Simulation summary

Compound, Symmetry, Case, Method, Result
hexagonal titanium gallium nitride Ti2GaN, P6_3/mmc, -, hybrid DFT (HSE06), density of states within about 0.4 eV of the Fermi level 0.309 states/eV per atom
rock-salt hafnium monocarbide, Fm-3m, "Sr_{Hf}, 1 in 16", TM, density of states within about 0.4 eV of the Fermi level 0.229 states/eV per atom
monoclinic scandium indium selenide Sc3In2Se6, C2/m, -, HSEsol, density of states within about 0.4 eV of the Fermi level 0.226 states/eV per atom
hexagonal tantalum niobium molybdenum sulfide TaNb2MoS8, P-6m2, "neutral Nb_{i}, 48-atom cell", DFT (LDA), density of states within about 0.4 eV of the Fermi level 0.370 states/eV per atom; net spin moment of the cell 0.001 μB; largest spin moment on one atom 0.000 μB
trigonal Fe2Ni7 intermetallic, P-31m, "neutral V_{Ni} (next to 6 Fe and 6 Ni), 27-atom cell", hybrid DFT (HSE06), density of states within about 0.4 eV of the Fermi level 0.259 states/eV per atom; spin polarisation near the Fermi level -32.79 %; net spin moment of the cell 35.76 μB; largest spin moment on one atom 3.319 μB
tetragonal calcium rhodium phosphide CaRh2P2, I4/mmm, "Au_{Rh}, 1 in 10", DFT (LDA), density of states within about 0.4 eV of the Fermi level 0.510 states/eV per atom
tetragonal barium niobium oxide Ba2Nb5O9, P4/mmm, "In_{Nb} (5-fold site), 1 in 10", DFT (LDA), density of states within about 0.4 eV of the Fermi level 0.228 states/eV per atom
tetragonal Ba2PSb2Sc2, I4/mmm, "neutral Sc_{Sb}, 35-atom cell", TM, density of states within about 0.4 eV of the Fermi level 0.927 states/eV per atom
Mo2Ga2C, P63/mmc, "V substituting for Mo, 6.25% V", OFR2, density of states within about 0.4 eV of the Fermi level 0.448 states/eV per atom
cubic lanthanum gallium oxide La3GaO, Pm-3m, -, DFT (PBEsol), density of states within about 0.4 eV of the Fermi level 0.690 states/eV per atom
Mg6Ag5Sn, C2/m, -, r²SCAN+rVV10, density of states within about 0.4 eV of the Fermi level 0.267 states/eV per atom
tetragonal PtNi2Al3 intermetallic, P4/mmm, "Pb_{Al} (14-fold site), 1 in 12", DFT (PBEsol), density of states within about 0.4 eV of the Fermi level 0.400 states/eV per atom